Simulation summary

PBEsol run on Li3GaAl2O6 in C2/m, (100) surface, 8.7 Å film finished: ionization potential = 5.1 eV
PBEsol run on orthorhombic CsCuO(100) surface in Cmcm, 5.9 Å slab finished: ionization potential = 1.9 eV
PBEsol run on perovskite CaO₃Ti(100) surface in Pnma, 10.9 Å slab finished: ionization potential = 6.4 eV
PBEsol run on Y2O3 in R-3c, (0001) surface, 15.2 Å film finished: ionization potential = 3.5 eV
PBE+D3(BJ) run on monoclinic ordered MoS₁.₅Se₀.₅ in Cm, isolated sheet, 1L (remark: doubtful) finished: ionization potential = 5.9 eV
PBE+U run on monoclinic Cu₃In₂O₆Sc(010) surface in C2/m, 4.9 Å slab finished: ionization potential = 4.6 eV
revTPSS run on orthorhombic ordered In₀.₅Ga₀.₅P(100) surface in Pmn2₁, 8.1 Å slab finished: ionization potential = 5.5 eV
HSEsol run on zinc-blende InSb in F-43m, (110) surface, 14.1 Å film finished: ionization potential = 5.0 eV [expt.: ionisation energy = 4.77 eV (single crystal, (110) face, 300 K, p-type, 5e14 cm-3, photoelectric emission)]
HSE06@PBE run on WSeTe in P-3m1, sheet, 4 layers finished: ionization potential = 4.3 eV
PBE run on monoclinic BiO₂Rb(001) surface in C2/c, 7.6 Å slab finished: ionization potential = 4.4 eV
PBEsol run on rhombohedral ClHLi₂(101̄0) surface in R3̄m, 6.7 Å slab finished: ionization potential = 4.8 eV
PBE+D3(BJ) run on zinc-blende AsB(110) surface, 11.8 Å slab finished: ionization potential = 5.1 eV
PBEsol run on trigonal BGaSb₂(112̄0) surface in P3m1, 7.9 Å slab finished: ionization potential = 4.6 eV
PBEsol run on GeSi3H, sheet, with Br for the outermost H finished: ionization potential = 5.2 eV
LDA run on Si(001) surface, slab thickness 13.6 Å, H-passivated finished: ionization potential = 5.0 eV
r2SCAN run on orthorhombic CO₄Si(110) surface in C222₁, 9.0 Å slab finished: ionization potential = 9.5 eV
HSE06@PBE run on orthorhombic GeHfO₄(010) surface in Cmmm, 6.7 Å slab finished: ionization potential = 8.8 eV
PBEsol run on Ga4AlP5 in Imm2, (100) surface, 3.9 Å film finished: ionization potential = 5.7 eV
HSE06 run on CrPS₄, isolated sheet finished: ionization potential = 6.6 eV
HSE03 run on orthorhombic O₂Sn(010) surface in Pbca, 9.7 Å slab finished: ionization potential = 9.2 eV [expt.: O2Sn (P42/mnm): ionisation energy = 8.6 eV]
PBE+D3(BJ) run on ClK, (110) slab, t ≈ 8 Å, outermost K atoms replaced with Na finished: ionization potential = 5.8 eV
r2SCAN run on monoclinic CdO₃Sn(100) surface in C2/m, 11.6 Å slab finished: ionization potential = 7.2 eV
r2SCAN run on cubic CdO(110) surface in F4̄3m, 5.4 Å slab finished: ionization potential = 5.7 eV
r2SCAN run on rhombohedral ordered Sn₀.₂Ge₀.₈S₀.₂Te₀.₈(112̄0) surface in R3m, 6.3 Å slab finished: ionization potential = 4.8 eV